Simulation summary

Within DFT (PBE), Ti4Fe3Co [Im-3m] (remark: doubtful: it includes the strain energy of another functional's geometry) is found to have a ΔH_mix relative to TiFe (Pm-3m) and TiCo (Pm-3m) of 3.960 meV/atom.